CuGaSeTe (Pmm2, #25), temperature: 300 by Boltzmann equation in r2SCAN → mean phonon Γ/ω (r2SCAN, 300 K) 1.5 %
CuGeAsTe (R3m) by Boltzmann equation in r2SCAN → mean phonon Γ/ω (r2SCAN, 300 K) 0.8 %
Cd4MnTe5 (I-4) by Boltzmann equation in r2SCAN → mean phonon Γ/ω (r2SCAN, 300 K) 2.1 %
EuGd₂Te₄ (Pnma, #62), temperature: 300 by Boltzmann equation in r2SCAN → mean phonon Γ/ω (r2SCAN, 300 K) 2.3 %, r2SCAN coherence fraction κC/(κP + κC) at room temperature 19.77 %
Ge₃Te₄ (C2/m, #12), temperature: 300 by Boltzmann equation in r2SCAN+rVV10 → mean phonon Γ/ω (r2SCAN, 300 K) 4.1 %, r2SCAN coherence fraction κC/(κP + κC) at room temperature 6.69 %
Ho₅Pt₂Te₂ (Cmcm, #63), temperature: 300 by Boltzmann equation in r2SCAN → mean phonon Γ/ω (r2SCAN, 300 K) 5.3 %, relative coherence contribution to the lattice thermal conductivity at room temperature (BTE, r2SCAN) 35.00 %
Hg₂O₄Pb (Pbam, #55), temperature: 300 by Boltzmann equation in r2SCAN → mean phonon Γ/ω (r2SCAN, 300 K) 5.5 %, relative coherence contribution to the lattice thermal conductivity at room temperature (BTE, r2SCAN) 19.60 %
Ag₆F₁₂Ir (R-3, #148) by Boltzmann equation in r2SCAN → mean phonon Γ/ω (r2SCAN, 300 K) 13.7 %
KMn₄Se₈ (R-3m, #166) by Boltzmann equation in r2SCAN → mean phonon Γ/ω (r2SCAN, 300 K) 2.4 %
alpha-AlH₄Li (P2₁/c, #14) by Boltzmann equation in r2SCAN → mean phonon Γ/ω (r2SCAN, 300 K) 11.3 %
AgCu2AsTe4 (I-4), temperature: 300 by Boltzmann equation in r2SCAN → mean phonon Γ/ω (r2SCAN, 300 K) 2.4 %, relative coherence contribution to the lattice thermal conductivity at room temperature (BTE, r2SCAN) 4.00 %
Bi₃SeTe₂ (P-3m1, #164) by Boltzmann equation in r2SCAN+rVV10 → mean phonon Γ/ω (r2SCAN, 300 K) 2.8 %